| compound | system | functional | remark | vacancy-assisted diffusion activation energy measured from the Ti self-diffusion value (difference of migration barriers, less the binding to the vacancy) [eV] |
|---|---|---|---|---|
| Sb on Ti's site in amorphous Ti47N33O20 | mean over sites | r²SCAN | not checked against measurements; a learned potential made the glass; some hops differ from the host atom's; only 1 site gave a value; sites were chosen for an easy hop of the host's atom | -1.43 |